DFT results

Hf4Ru5Sn [P4/mmm] by r²SCAN => 5p orbital population per Sn atom (occupied states) 2.6, DOS-weighted average of E − EF over occupied Sn 5p states -4.65 eV
Ge2Ir2Sm [P4/nmm, no. 129] by r²SCAN => ρλ along the worst axis 45.6 ×10⁻¹⁶ Ω m²
Br3ClK2Zn [P21/m, no. 11] by r2SCAN+rVV10 => ΔHf -1.7 eV/atom
EuO4Te [P2, no. 3], 151Eu Mössbauer spectrum by r²SCAN => average Mössbauer isomer shift (IS) referenced to EuF3 -4.0 mm/s